{"compound": "low quartz (SiO2)", "system": "boron at an interstitial site, charge +3, C2 symmetry, local vibrational mode: the 4th highest of 4, in a phonon gap", "method": "r²SCAN", "remark": "may lie within the host's longitudinal optical band", "KE(defect B)/KE(mode)": 0.41, "fraction of the mode's kinetic energy on an O atom 1.51 Å from the defect's B (largest fraction among 3 such atoms)": 0.13, "proportion of the vibrational mode's kinetic energy carried by an O neighbour 1.51 Å away from the B of the defect (2nd greatest share of 3 such neighbours)": 0.13, "kinetic energy fraction of the mode localized on a Si atom near the defect": 0.07, "mode kinetic energy fraction on O at 1.51 Å from the defect B atom (3rd highest value among 3 such neighbors)": 0.03, "fraction of the mode's kinetic energy on one O atom 1.52 Å from the defect B atom": 0.03}
{"compound": "Si", "system": "substitutional germanium atom next to nitrogen at an interstitial site, charge +1, Cs symmetry, local vibrational mode: the 2nd highest of 2", "method": "r²SCAN", "KE(defect N)/KE(mode)": 0.79, "higher of the kinetic energy distribution (KED) fractions for the 2 silicon atoms 1.78 Å from the defect's nitrogen": 0.10, "kinetic energy fraction of the mode localized on the smaller contributor of the 2 Si neighbors at 1.78 Å from the defect N": 0.09, "displacement angle θ relative to ⟨110⟩ (defect N) [deg]": 15}
{"compound": "wurtzite GaN", "space_group": "P63mc", "system": "Si on Ga's site next to interstitial H, charge 0, Cs symmetry, local vibrational mode: the 11th highest of 11, in a phonon gap", "method": "r²SCAN", "KE(defect Si)/KE(mode)": 0.51, "mode KE fraction on one Ga (1.93 Å from defect H)": 0.05, "fraction of the mode's kinetic energy on an N atom 1.82 Å from the defect's Si (largest fraction among 3 such atoms)": 0.05, "mode KE fraction on one Ga (1.94 Å from defect H)": 0.04, "proportion of the vibrational mode's kinetic energy carried by an N neighbour 1.82 Å away from the Si of the defect (2nd greatest share of 3 such neighbours)": 0.04, "mode kinetic energy fraction on N at 1.82 Å from the defect Si atom (3rd highest value among 3 such neighbors)": 0.03}
{"compound": "4H-SiC", "space_group": "P63mc", "system": "carbon on the silicon site next to hydrogen at an interstitial site, 4H polytype, charge 0, Cs symmetry, local vibrational mode: the 4th highest of 5, mostly of atoms other than the defect's H and C, in a phonon gap", "method": "r²SCAN", "weight in the mode's kinetic energy distribution (KED) of a single C at 1.58 Å from the defect C, highest of 3 such atoms": 0.57, "KE(defect C)/KE(mode)": 0.05, "2nd largest fractional contribution to the kinetic energy of the mode among the 3 carbon atoms 1.58 Å from the defect's carbon atom": 0.04, "proportion of the mode's vibrational kinetic energy localized on one C neighbor 1.58 Å from the C of the defect (3rd highest of 3 such neighbors)": 0.03}
{"compound": "HfZrO4", "space_group": "Pc", "system": "yttrium at the hafnium position next to hydrogen at an interstitial site, polar orthorhombic phase, Hf and Zr in alternate (001) planes, charge -2, C1 symmetry, local vibrational mode: the highest of 3", "method": "r²SCAN", "KE(defect H)/KE(mode)": 0.98}
{"compound": "α-Al2O3", "system": "carbon at the oxygen position next to calcium at the aluminum position, charge +1, C1 symmetry, local vibrational mode: the 2nd highest of 2", "method": "r²SCAN", "KE(defect C)/KE(mode)": 0.48, "fraction of the mode's kinetic energy on one O atom 1.50 Å from the defect C atom": 0.22, "fraction of the mode's kinetic energy on one O atom 1.56 Å from the defect C atom": 0.05, "fraction of the mode's kinetic energy on one Al atom 1.92 Å from the defect C atom": 0.05, "fraction of the mode's kinetic energy on one Al atom 1.93 Å from the defect C atom": 0.03, "tilt of the defect C atom's oscillation direction away from the c-axis [deg]": 50}
{"compound": "HfSiO4", "space_group": "I41/amd", "system": "silicon on the hafnium site next to hydrogen at an interstitial site, charge -1, C1 symmetry, local vibrational mode: the highest of 4, mainly a stretch of Si-H", "method": "r²SCAN", "KE(defect H)/KE(mode)": 0.96, "KE(defect Si)/KE(mode)": 0.04, "tilt of the defect H atom's oscillation direction away from the c-axis [deg]": 68}
{"compound": "β-Si3N4", "space_group": "P63/m", "system": "B on Si's site next to P on Si's site, charge 0, C1 symmetry, local vibrational mode: the 4th highest of 6, mostly of atoms other than the defect's P and B, in a phonon gap", "method": "r²SCAN", "fraction of the mode's kinetic energy on one N atom 1.61 Å from the defect B atom": 0.49, "modal KE fraction (nearby Si, higher value of 2)": 0.13, "fraction of the mode's kinetic energy on a nearby Si atom (smaller contribution of 2 such atoms)": 0.08, "fraction of the mode's kinetic energy on one N atom 1.56 Å from the defect B atom": 0.05, "fraction of the mode's kinetic energy on one N atom 1.58 Å from the defect B atom": 0.05, "KE(defect B)/KE(mode)": 0.04}
{"compound": "monoclinic HfO2", "space_group": "P21/c", "system": "Sc on Hf's site next to interstitial H, charge 0, C1 symmetry, local vibrational mode: the 3rd highest of 3, a bend or wag of H across its bond to O", "method": "r²SCAN", "remark": "may lie within the host's longitudinal optical band", "KE(defect H)/KE(mode)": 0.85, "fraction of the mode's kinetic energy on one O atom 0.98 Å from the defect H atom": 0.06}
{"compound": "zinc-blende SiGe", "space_group": "F-43m", "system": "silicon monovacancy next to hydrogen at an interstitial site, an ordered alloy, charge +1, C3v symmetry, local vibrational mode: the 2nd highest of 2, a bend or wag of H across its bond to Ge, 2-fold degenerate", "method": "r²SCAN", "remark": "the cell may be too small", "KE(defect H)/KE(mode)": 0.90}
{"compound": "Ge", "system": "substitutional boron atom next to a substitutional tin atom, at the measured lattice, charge -1, C3v symmetry, local vibrational mode: the highest of 2, 2-fold degenerate", "method": "r²SCAN", "KE(defect B)/KE(mode)": 0.93, "squared amplitude of the normalized mass-weighted eigenvector on a Ge atom 2.13 Å from the defect B, largest of 3 such values": 0.02, "2nd largest fractional contribution to the mode kinetic energy among the 3 Ge neighbours 2.13 Å away from the B of the defect": 0.02, "fraction of the mode's kinetic energy on a Ge atom 2.13 Å from the defect's B atom (3rd largest fraction among 3 such atoms)": 0.02}
{"compound": "InGaZnO4", "space_group": "P2/m", "system": "nitrogen at the oxygen position next to zinc on the gallium site, Ga and Zn ordered in rows, charge +3, C1 symmetry, local vibrational mode: the highest of 3", "method": "r²SCAN", "KE(defect N)/KE(mode)": 0.62, "fractional contribution to the mode's kinetic energy from the larger contributor of 2 oxygen atoms 1.36 Å from the defect's nitrogen": 0.21, "KE(O)/KE(mode) for O at 1.36 Å from defect N (lower ratio of 2 such atoms)": 0.17}
{"compound": "bixbyite In2O3", "space_group": "Ia-3", "system": "Al on In's site next to C on O's site, charge +2, C1 symmetry, local vibrational mode: the 2nd highest of 7, an asymmetric O-C-O stretch", "method": "r²SCAN", "remark": "the structure may be metastable in r2SCAN", "KE(defect C)/KE(mode)": 0.68, "fractional contribution to the mode's kinetic energy from the larger contributor of 2 oxygen atoms 1.28 Å from the defect's carbon": 0.16, "KE(O)/KE(mode) for O at 1.28 Å from defect C (lower ratio of 2 such atoms)": 0.15, "displacement angle θ relative to ⟨110⟩ (defect C) [deg]": 4}
{"compound": "AlN", "system": "hydrogen at an interstitial site next to hydrogen at an interstitial site, charge 0, C3v symmetry, local vibrational mode: the 3rd highest of 3, mainly a rattling of the whole H2 molecule", "method": "r²SCAN", "modal KE fraction on the other defect H": 0.42, "fractional contribution of one of the defect's two hydrogen atoms to the kinetic energy of the mode": 0.40, "inclination to the c axis of the motion of the other atom of the defect's hydrogen pair [deg]": 0}
{"compound": "β-Ga2O3", "space_group": "C2/m", "system": "gallium monovacancy next to hydrogen at an interstitial site, charge -1, at a 4-fold site of Ga, Cs symmetry, local vibrational mode: the 2nd highest of 2, a bend or wag of H across its bond to O", "method": "r²SCAN", "KE(defect H)/KE(mode)": 0.84, "fraction of the mode's kinetic energy on one O atom 0.97 Å from the defect H atom": 0.12}
{"compound": "monoclinic ZrO2", "space_group": "P21/c", "system": "silicon at the zirconium position next to hydrogen at an interstitial site, charge +1, C1 symmetry, local vibrational mode: the 3rd highest of 6, mainly a stretch of O-Si", "method": "r²SCAN", "fraction of the mode's kinetic energy on one O atom 1.62 Å from the defect Si atom": 0.51, "KE(defect Si)/KE(mode)": 0.35, "fraction of the mode's kinetic energy on one O atom 1.64 Å from the defect Si atom": 0.07}